GaInSb2 in #156 by MACE-MPA-0 (machine-learned potential) → formation energy per atom -0.1 eV per atom
AlGaInN3 in #8 by DFT-PBE → mean atomic volume 13 Å^3/atom
Ge2NiPd in #31, -0.5% uniaxial strain along [100] by DFT-PBEsol → unit cell dimension a 3.466 Å, unit cell dimension b 5.594 Å, lattice parameter c 6.002 Å, theoretical density 8.857 g/cm³, avg. NN distance rNN 2.406 Å, shortest center-to-vertex distance in the Ge coordination polyhedron 2.401 Å
InGaAsSb in R3m by PET-OMat-S (machine-learned potential) → mean atomic volume 30 Å^3/atom